Calculated properties

| formula | symmetry | system | theory | result |
|---|---|---|---|---|
| PtAg3 | Pm-3m | +1.2% shear strain between [001] and [110] | HSE | calculated band gap E$_{g}$ 0.00 eV |
| Cs$_{2}$La$_{2}$OSe$_{3}$ | #156 | - | B3LYP | calculated E$_{g}$ (direct) 3.337 eV |
| Fe$_{2}$PtNi$_{5}$ | #65 | - | GGA-PBEsol | unit-cell edge length a 7.140 angstrom; cell length b 7.142 angstrom; cell parameter along the c axis 3.544 angstrom; ρ$_{calc}$ 11.03 g/cm³; mean nearest-neighbour distance 2.467 angstrom; minimum distance from Ni to its nearest neighbors 2.431 angstrom |
| MnIrCoPb | #216 | - | GGA-PBEsol | formation energy per atom 0.28 eV per atom |
| MgLaIrGe2 | I-4m2 | +3.6% uniaxial strain along [001], other dimensions held | BLYP | DOS near E$_{F}$ (about ±0.2 eV) 0.556 states/eV per atom; energy difference ΔE with respect to the unstrained lattice 10.44 meV/atom; uniaxial stress (tension positive) 3.865 GPa |
| YWO$_{4}$ | #65 | +1.5% (010) biaxial strain | GGA-PBEsol | cell volume per atom 13.2 Å^3/atom |
| C$_{18}$H$_{8}$N$_{4}$O$_{2}$ | #12 | at a pressure of 2 GPa | HSE06+D3 | maximum distance from C to its first-shell neighbors 1.475 angstrom; change in cell volume -9.129 % |
| TiNiAl$_{6}$ | #5 | - | HSE12s | DOS near E$_{F}$ (about ±0.4 eV) 0.307 states/eV per atom |